Simulation summary

With HSE06 on r2SCAN geometries, we obtain for a Ga atom (with a share of the trapped electrons; neighbours O at 1.85, 1.85 and 2.00 Å; nearest metal Ga at 2.43 Å; 1.7 Å from the defect) at an O vacancy (charge 0; the missing O was bonded to 1 In and 2 Ga; nearest metals Ga at 1.1 Å, Ga at 1.7 Å, In at 2.6 Å, In at 3.0 Å and Zn at 3.3 Å) in amorphous In-Ga-Zn-O (In:Ga:Zn = 2:1:1) (remark: such values missed their lab check; a learned potential made the glass) a quadrupole coupling C_Q of ⁷¹Ga of 26.6 MHz and a field-gradient asymmetry η of 0.24.
With HSE06 on r2SCAN geometries, we obtain for a Ga atom (bonded to 4 O; 1.94 Å from the defect) at an O vacancy (charge +2; the missing O was bonded to 1 In and 2 Ga; nearest metals Ga at 1.9 Å, Ga at 2.1 Å, In at 2.4 Å, In at 3.4 Å and In at 3.6 Å) in amorphous In-Ga oxide (In:Ga = 1:1) (remark: such values missed their lab check; a learned potential made the glass) a quadrupole coupling C_Q of ⁷¹Ga of 16.6 MHz.
With HSE06 on r2SCAN geometries, we obtain for a Ga atom (bonded to 5 O; 3.95 Å from the defect) at interstitial H (charge -1; as a hydroxyl; nearest metals Ga at 2.4 Å, Ga at 2.5 Å, Ga at 2.7 Å, Ga at 3.3 Å and Ga at 3.3 Å) in amorphous-phase Ga2O3 (remark: such values missed their lab check; a learned potential made the glass; metals trap two of the electrons; includes a lasting rearrangement of the glass) a quadrupole coupling C_Q of ⁷¹Ga of -16.3 MHz.
Calculations on a Ga atom (bonded to 4 O at 1.80 to 1.87 Å) in non-crystalline Ga-Zn oxide of metal composition Ga:Zn = 2:1 (defect-free, melt-quenched sample 3) with r2SCAN with semicore states (remark: such values missed their lab check; a learned potential made the glass) yield a quadrupole coupling C_Q of ⁷¹Ga of 19.1 MHz.
Calculations on a Ga atom (bonded to 4 O; 2.65 Å from the defect) at interstitial H (charge +1; as a hydroxyl; nearest metals Zn at 2.2 Å, Zn at 2.5 Å, Ga at 2.7 Å, Zn at 2.7 Å and Ga at 2.8 Å) in non-crystalline Ga-Zn oxide of metal composition Ga:Zn = 1:1 with DFT-r2SCAN (remark: such values missed their lab check; a learned potential made the glass; includes a lasting rearrangement of the glass) yield a quadrupole coupling C_Q of ⁷¹Ga of -24.8 MHz and a field-gradient asymmetry η of 0.53.
Calculations on a Ga atom (bonded to 4 O; 2.55 Å from the defect) at interstitial H (charge -1; as a hydroxyl; nearest metals Zn at 2.5 Å, Ga at 2.5 Å, Ga at 2.6 Å, Ga at 2.6 Å and Ga at 2.8 Å) in non-crystalline Ga-Zn oxide of metal composition Ga:Zn = 5:1 with DFT-r2SCAN (remark: such values missed their lab check; a learned potential made the glass; metals trap two of the electrons; the sign means little, as η is near 1) yield a quadrupole coupling C_Q of ⁷¹Ga of -8.2 MHz and a field-gradient asymmetry η of 0.92.
With DFT-r2SCAN, we obtain for a Ga atom (bonded to 4 O; 3.84 Å from the defect) at two interstitial H from a split H2 (charge 0; as one H on metal and a hydroxyl; the metals nearest to either H are In at 1.9 Å, Zn at 2.4 Å, Zn at 2.4 Å, Zn at 2.5 Å and Zn at 2.5 Å) in amorphous In-Ga-Zn-O (In:Ga:Zn = 2:1:2) (remark: such values missed their lab check; a learned potential made the glass) a quadrupole coupling C_Q of ⁷¹Ga of -15.8 MHz and a field-gradient asymmetry η of 0.10.
Calculations on a Ga atom (with a share of the trapped electrons; neighbours O at 1.91, 1.93 and 1.97 Å; nearest metal Zn at 2.42 Å; 3.77 Å from the defect) at interstitial H (charge -1; as a hydroxyl; nearest metals Zn at 2.5 Å, In at 2.6 Å, In at 2.7 Å, In at 2.7 Å and In at 2.7 Å) in amorphous InGaZnO4 quenched at 3 K/ps with HSE06 on r2SCAN geometries (remark: such values missed their lab check; a learned potential made the glass; metals trap two of the electrons, and in HSE06 such forms are almost never as stable as charge +1; includes a lasting rearrangement of the glass) yield a quadrupole coupling C_Q of ⁷¹Ga of -25.0 MHz and a field-gradient asymmetry η of 0.64.
Calculations on a Ga atom (bonded to 4 O; 3.23 Å from the defect) at interstitial H (charge +1; as a hydroxyl; nearest metals Ga at 2.4 Å, Ga at 2.5 Å, In at 3.0 Å, Ga at 3.2 Å and Ga at 3.3 Å) in non-crystalline In-Ga oxide of metal composition In:Ga = 1:2 with LAK on r2SCAN geometries (remark: such values missed their lab check; a learned potential made the glass; includes a lasting rearrangement of the glass) yield a quadrupole coupling C_Q of ⁷¹Ga of 17.0 MHz.
With LAK on r2SCAN geometries, we obtain for a Ga atom (bonded to 5 O; 3.45 Å from the defect) at an O vacancy (charge +2; the missing O was bonded to 2 In and 1 Ga; nearest metals In at 2.0 Å, In at 2.1 Å, Ga at 2.4 Å, In at 2.9 Å and Ga at 3.4 Å) in non-crystalline In-Ga oxide of metal composition In:Ga = 2:1 (remark: such values missed their lab check; a learned potential made the glass; includes a lasting rearrangement of the glass) a quadrupole coupling C_Q of ⁷¹Ga of -9.7 MHz.
Calculations on a Ga atom (bonded to 4 O at 1.80 to 1.88 Å) in amorphous In-Ga-Zn-O (In:Ga:Zn = 1:4:1) (defect-free, melt-quenched sample 5) with LAK on r2SCAN geometries (remark: such values missed their lab check; a learned potential made the glass) yield a quadrupole coupling C_Q of ⁷¹Ga of -16.9 MHz.
Calculations on a Ga atom (bonded to 4 O; 3.05 Å from the defect) at interstitial H (charge -1; as H on metal; nearest metals Ga at 1.9 Å, In at 1.9 Å, Ga at 3.0 Å, Ga at 3.2 Å and Ga at 3.5 Å) in amorphous In-Ga oxide (In:Ga = 1:5) with LAK on r2SCAN geometries (remark: such values missed their lab check; a learned potential made the glass; usually not the lowest form at this charge) yield a quadrupole coupling C_Q of ⁷¹Ga of -18.9 MHz.